Q: What does revPBE give for Al2PAs (space group F-43m, #216) (remark: doubtful: it includes the strain energy of another functional's geometry)?
A: The ΔE relative to the P-4m2 configuration is 1.578 meV atom⁻¹.

Q: What does DFT (PBEsol) give for HgCdTe2 (space group F-43m, #216) (remark: doubtful: it includes the strain energy of another functional's geometry)?
A: The ΔE relative to the P-4m2 configuration is -1.098 meV atom⁻¹.

Task: estimate the MACE-MPA-0 (machine-learned potential) result for Ga2PAs (space group F-43m, #216).
Answer: ΔE relative to the P-4m2 configuration 1.530 meV atom⁻¹

Q: What does GFN1-xTB (tight binding) give for GaAlP2 (space group F-43m, #216)?
A: The ΔE relative to the P-4m2 configuration is 3.881 meV atom⁻¹.

Task: estimate the r2SCAN meta-GGA result for Al2SbAs (space group F-43m) (remark: doubtful: it includes the strain energy of another functional's geometry).
Answer: ΔE relative to the P-4m2 configuration 7.331 meV atom⁻¹

Q: What does PBE+D3 give for GaAlSb2 (space group F-43m, #216) (remark: doubtful: it includes the strain energy of another functional's geometry)?
A: The ΔE relative to the P-4m2 configuration is -0.763 meV atom⁻¹.

Task: estimate the DFT (PBEsol) result for InGa3Sb4 (space group P-4m2) (Pmm2 order).
Answer: ΔE relative to the P-4m2 configuration -0.001 meV atom⁻¹

Task: estimate the DFT (PBE) result for HfZr3O8 (space group C2/c, #15) (remark: doubtful: it includes the strain energy of another functional's geometry).
Answer: ΔE relative to the P-4m2 configuration -0.116 meV atom⁻¹

Task: estimate the DFT-LDA result for RbYCdN2 (space group Pm, #6) (remark: doubtful: it includes the strain energy of another functional's geometry).
Answer: ΔE relative to the P-4m2 configuration 71.21 meV atom⁻¹